Task: estimate the DFT-HSE06 result for Br substituting for S in TiS (P-6m2) (1 in 18) (remark: doubtful: it includes the strain energy of another functional's geometry).
Answer: substitution energy 2.6 eV

Q: What does MACE-MPA-0 (machine-learned potential) give for intermetallic Pd2NiAu3Sn6 (C2/m)?
A: The formation energy is -0.3 eV per atom.

Q: What does DFT-PBEsol give for silver thallium oxide (AgTlO2) (R-3m)?
A: The density of states within about 0.2 eV of the Fermi level is 0.251 states/eV per atom and the mean Fermi velocity is 2.371 10⁵ m/s.

Q: What does HISS give for a (100)-oriented surface of Pb4GeTe5 (I4) (slab thickness = 15.0 Å)?
A: The calculated band gap is 1.5 eV.